Au<sub>6</sub>SnSb in Fm-3m / PET-OMat-S (machine-learned potential) / average volume per atom: 19.8 Å³ per atom
TiNbGe in I4/mmm / MS2 / electronic DOS in a window of about ±0.2 eV centered on the Fermi energy: 0.552 states/eV per atom / ΔE (vs. P-62m phase): 61.61 meV/atom
Ti<sub>2</sub>Ni<sub>5</sub>Pd in C222 / EAM (force field) / bulk modulus B<sub>0</sub>: 127 GPa
ScZrTi2P2 in I4mm / PET-MAD-S 1.6 (machine-learned potential) / C<sub>44</sub>: 83.55 GPa / Poisson's ratio (Hill): 0.248 / longitudinal sound velocity v<sub>l</sub> (polycrystalline): 6.719 km/s / aggregate shear-wave velocity V<sub>S</sub>: 3.887 km/s / Debye temperature derived from elastic moduli: 505.3 K
AsF<sub>3</sub> in Ama2 / rVV10 (remark: without LO-TO splitting) / top zone-centre optical mode: 624 cm⁻¹
MgY2F8 in C2/m, -1.5% uniaxial strain along [010] / PBEsol / ε(0): 8.8
MgCuAl in Imma / HSE06 (remark: without LO-TO splitting) / top zone-centre optical mode: 422 cm⁻¹
Sc<sub>3</sub>RuAg<sub>2</sub> in P4/mmm / MS-B86bl / average volume per atom: 18.9 Å³ per atom
L12 Pd<sub>3</sub>Sn, +1.5% biaxial strain parallel to (111) / LDA (remark: without LO-TO splitting) / top zone-centre optical mode: 210 cm⁻¹
ScCo<sub>4</sub>Zn in F-43m, uniaxial strain ε = +1.5% along [111] / PBEsol / net magnetic moment μ: 0.74 μB per atom
GaInAl2O6 in P-3m1 / PBEsol (remark: without LO-TO splitting) / top zone-centre optical mode: 741 cm⁻¹
BeZnS<sub>2</sub> in P-4m2, -1.5% biaxial strain parallel to (001) / r2SCAN / average volume per atom: 16.6 Å³ per atom
cubic BaFeO3 in Pm-3m, +1.2% biaxial strain in the (111) plane / HISS / computed bandgap energy: 0.00 eV
Ca<sub>2</sub>RuH<sub>6</sub> in Fm-3m / LDA / average electron effective mass: 0.64 m0
CuAlS<sub>2</sub> in P-4m2 / SCAN+rVV10 / computed lowest direct bandgap: 2.006 eV; vs experiment: CuAlS2 (chalcopyrite, I-42d): band gap = 3.49 eV (300 K, direct, electroreflectance)
Sn<sub>3</sub>Se<sub>2</sub> in I4/mmm / rVV10 / lowest zone-centre optic mode frequency (negative when imaginary): 14.91 cm⁻¹